Calculated properties

the aqueous equilibrium [In(C2H4NO2)(H2O)4]²⁺ + C2H4NO2⁻ ⇌ [In(C2H4NO2)2(H2O)2]⁺ + 2 H2O, ligand, in any protonation state: glycinate | r2SCAN-D4/SMD//B3LYP-D4 with no outer waters (remark: the same calculation in ωB97M-V/SMD missed its lab check; the method's mean absolute error on like measurements is 8.8 log units) | log10 of the binding constant at 25 °C 16.4
the aqueous equilibrium [Co(H2O)6]²⁺ + N2H4 ⇌ [Co(N2H4)(H2O)5]²⁺ + H2O, ligand, in any protonation state: hydrazine | ωB97M-V/SMD//B3LYP-D4 with 12 explicit outer waters (remark: this method missed its lab check; the method's mean absolute error on like measurements is 1.8 log units) | log10 of the binding constant at 25 °C 2.9 | standard Gibbs energy of reaction at 25 °C -16.4 kJ/mol
displacement of 3 H2O from [Ca(H2O)8]²⁺(aq) by C5H7O2⁻(aq) to form [Ca(C5H7O2)(H2O)5]⁺(aq), ligand, in any protonation state: acetylacetonate | PBE0-D3(BJ)/SMD//B3LYP-D4 with 12 explicit outer waters (remark: the same calculation in ωB97M-V/SMD missed its lab check; the method's mean absolute error on like measurements is 2.2 log units) | log10 of the binding constant at 25 °C 9.2
reaction [Bi(H2O)8]³⁺ + C2H3O2⁻ ⇌ [Bi(C2H3O2)(H2O)6]²⁺ + 2 H2O in aqueous solution, ligand, in any protonation state: acetate | PBE0-D3(BJ)/SMD//B3LYP-D4 with 12 explicit outer waters (remark: the same calculation in ωB97M-V/SMD missed its lab check; the method's mean absolute error on like measurements is 2.2 log units; a structure keeps a stray imaginary mode) | log10 of the binding constant at 25 °C 5.1
displacement of 2 H2O from [Cd(H2O)7]²⁺(aq) by NO3⁻(aq) to form [Cd(NO3)(H2O)5]⁺(aq), ligand, in any protonation state: nitrate | ωB97M-V/C-PCM//B3LYP-D4 with no outer waters (remark: the same calculation in ωB97M-V/SMD missed its lab check) | log10 of the binding constant at 25 °C 5.2
aqueous-phase ligand substitution step [Ni(H2O)6]²⁺ + C3H4N2 ⇄ [Ni(C3H4N2)(H2O)5]²⁺ + H2O, ligand, in any protonation state: imidazole | ωB97M-V/SMD//B3LYP-D4 with 12 explicit outer waters (remark: this method missed its lab check; the method's mean absolute error on like measurements is 1.8 log units) | log10 of the binding constant at 25 °C 5.4 | standard Gibbs energy of reaction at 25 °C -30.5 kJ/mol
substitution of I⁻ for H2O in [Au(H2O)2]⁺ to form [AuI(H2O)] in aqueous solution | ωB97M-V/SMD//B3LYP-D4 with 12 explicit outer waters (remark: this method missed its lab check; the method's mean absolute error on like measurements is 1.8 log units) | log10 of the binding constant at 25 °C 11.3 | standard Gibbs energy of reaction at 25 °C -64.3 kJ/mol
reaction [Co(NH3)2(H2O)4]³⁺ + NH3 ⇌ [Co(NH3)3(H2O)3]³⁺ + H2O in aqueous solution | r2SCAN-D4/SMD//B3LYP-D4 with 12 explicit outer waters (remark: the same calculation in ωB97M-V/SMD missed its lab check; the method's mean absolute error on like measurements is 1.9 log units; a species may have a lower form) | log10 of the binding constant at 25 °C 6.5
the aqueous equilibrium [Sc(H2O)7]³⁺ + C3H2O4²⁻ ⇌ [Sc(C3H2O4)(H2O)4]⁺ + 3 H2O, ligand, in any protonation state: malonate | DLPNO-CCSD(T)/CBS//B3LYP-D4 plus ωB97M-V/SMD solvation with no outer waters (remark: the same calculation in ωB97M-V/SMD missed its lab check; the method's mean absolute error on like measurements is 9.5 log units) | log10 of the binding constant at 25 °C 24.6
aqueous-phase substitution reaction [Ag(H2O)4]⁺ + C6H5N3 → [Ag(C6H5N3)(H2O)3]⁺ + H2O, ligand, in any protonation state: benzotriazole | ωB97M-V/SMD//B3LYP-D4 with 12 explicit outer waters (remark: this method missed its lab check; the method's mean absolute error on like measurements is 1.8 log units) | log10 of the binding constant at 25 °C 0.4 | standard Gibbs energy of reaction at 25 °C -2.1 kJ/mol
reaction [Fe(H2O)6]³⁺ + C3H3N2⁻ ⇌ [Fe(C3H4N2)(OH)(H2O)4]²⁺ + H2O in aqueous solution, ligand, in any protonation state: imidazole | r2SCAN-D4/SMD//B3LYP-D4 with 12 explicit outer waters (remark: the same calculation in ωB97M-V/SMD missed its lab check; the method's mean absolute error on like measurements is 1.9 log units; a structure keeps a stray imaginary mode) | log10 of the binding constant at 25 °C 17.3
replacement of H2O in [SbF5(H2O)] by F⁻ to form [SbF6]⁻ in aqueous solution | ωB97M-V/C-PCM//B3LYP-D4 with no outer waters (remark: the same calculation in ωB97M-V/SMD missed its lab check) | log10 of the binding constant at 25 °C 31.7
the aqueous equilibrium [Ce(H2O)8]³⁺ + NO3⁻ ⇌ [Ce(NO3)(H2O)7]²⁺ + H2O, ligand, in any protonation state: nitrate | ωB97M-V/SMD//B3LYP-D4 with 12 explicit outer waters (remark: this method missed its lab check; the method's mean absolute error on like measurements is 1.8 log units) | log10 of the binding constant at 25 °C -1.1 | standard Gibbs energy of reaction at 25 °C 6.5 kJ/mol
the aqueous equilibrium [Ru(NH3)(H2O)5]³⁺ + NH3 ⇌ [Ru(NH3)2(H2O)4]³⁺ + H2O | r2SCAN-D4/SMD//B3LYP-D4 with no outer waters (remark: the same calculation in ωB97M-V/SMD missed its lab check; the method's mean absolute error on like measurements is 8.8 log units) | log10 of the binding constant at 25 °C 11.5
formation of [Ni(C6H4O2)2(H2O)2]²⁻ from [Ni(C6H4O2)(H2O)4] and C6H4O2²⁻ with release of 2 H2O in aqueous solution, ligand, in any protonation state: catecholate | ωB97M-V/SMD//B3LYP-D4 with 12 explicit outer waters (remark: this method missed its lab check; the method's mean absolute error on like measurements is 1.8 log units) | log10 of the binding constant at 25 °C 9.1 | standard Gibbs energy of reaction at 25 °C -52.2 kJ/mol
aqueous-phase ligand substitution step [VO(H2O)5]²⁺ + NH3 ⇄ [VO(NH3)(H2O)4]²⁺ + H2O | ωB97M-V/SMD//B3LYP-D4 with 12 explicit outer waters (remark: this method missed its lab check; the method's mean absolute error on like measurements is 1.8 log units; a structure keeps a stray imaginary mode) | log10 of the binding constant at 25 °C 5.5 | standard Gibbs energy of reaction at 25 °C -31.5 kJ/mol
reaction [Sc(H2O)7]³⁺ + H3SiO4⁻ ⇌ [Sc(H3SiO4)(H2O)5]²⁺ + 2 H2O in aqueous solution, ligand, in any protonation state: silicate | ωB97M-V/SMD//B3LYP-D4 with no outer waters (remark: this method missed its lab check; the method's mean absolute error on like measurements is 8.1 log units) | log10 of the binding constant at 25 °C 19.6 | standard Gibbs energy of reaction at 25 °C -111.9 kJ/mol
the aqueous equilibrium [Cu(H2O)4]⁺ + CH3S⁻ ⇌ [Cu(CH3S)(H2O)2] + 2 H2O, ligand, in any protonation state: methanethiolate | ωB97M-V/C-PCM//B3LYP-D4 with no outer waters (remark: the same calculation in ωB97M-V/SMD missed its lab check) | log10 of the binding constant at 25 °C 16.8
reaction [Ru(H2O)6]³⁺ + NO3⁻ ⇌ [Ru(NO3)(H2O)5]²⁺ + H2O in aqueous solution, ligand, in any protonation state: nitrate | LC-ωPBE-D3(BJ)/SMD//B3LYP-D4 with no outer waters (remark: the same calculation in ωB97M-V/SMD missed its lab check; the method's mean absolute error on like measurements is 8.8 log units) | log10 of the binding constant at 25 °C 5.5
the aqueous equilibrium [Ru(H2O)6]³⁺ + C7H6N2 ⇌ [Ru(C7H6N2)(H2O)5]³⁺ + H2O, ligand, in any protonation state: benzimidazole | r2SCAN-D4/SMD//B3LYP-D4 with no outer waters (remark: the same calculation in ωB97M-V/SMD missed its lab check; the method's mean absolute error on like measurements is 8.8 log units) | log10 of the binding constant at 25 °C 11.6
the aqueous equilibrium [Pb(H2O)6]²⁺ + C2H3O2⁻ ⇌ [Pb(C2H3O2)(H2O)3]⁺ + 3 H2O, ligand, in any protonation state: acetate | LC-ωPBE-D3(BJ)/SMD//B3LYP-D4 with no outer waters (remark: the same calculation in ωB97M-V/SMD missed its lab check; the method's mean absolute error on like measurements is 8.8 log units) | log10 of the binding constant at 25 °C 10.5
aqueous equilibrium [Co(H2O)6]²⁺ + P2O7⁴⁻ ⇌ [Co(P2O7)(H2O)4]²⁻ + 2 H2O, ligand, in any protonation state: pyrophosphate | r2SCAN-D4/SMD//B3LYP-D4 with 12 explicit outer waters (remark: the same calculation in ωB97M-V/SMD missed its lab check; the method's mean absolute error on like measurements is 1.9 log units) | log10 of the binding constant at 25 °C 13.9
the aqueous equilibrium [Ca(H2O)8]²⁺ + Cl⁻ ⇌ [CaCl(H2O)6]⁺ + 2 H2O | ωB97M-V/SMD//B3LYP-D4 with 12 explicit outer waters (remark: this method missed its lab check; the method's mean absolute error on like measurements is 1.8 log units) | log10 of the binding constant at 25 °C -1.3 | standard Gibbs energy of reaction at 25 °C 7.5 kJ/mol
displacement of one H2O from aqueous [Co(H2O)6]³⁺ by SO4²⁻ to form [Co(SO4)(H2O)5]⁺, ligand, in any protonation state: sulfate | r2SCAN-D4/SMD//B3LYP-D4 with no outer waters (remark: the same calculation in ωB97M-V/SMD missed its lab check; the method's mean absolute error on like measurements is 8.8 log units) | log10 of the binding constant at 25 °C 23.0